Computed values

[r2SCAN+rVV10] NbN2F5 (Imm2): gap slope with pressure = -17.2 meV/GPa, calculated gap slope with log volume = 0.17 eV, calculated least direct gap slope with log volume = 0.17 eV, hydrostatic bulk modulus = 9.8 GPa
[r2SCAN+U] CaFeO(AsO₄) (P2₁2₁2₁, No. 19): gap slope with pressure = -17.5 meV/GPa, calculated gap slope with log volume = 1.28 eV, calculated least direct gap slope with log volume = 1.44 eV, log moment slope with log volume = 0.05, hydrostatic bulk modulus = 73.5 GPa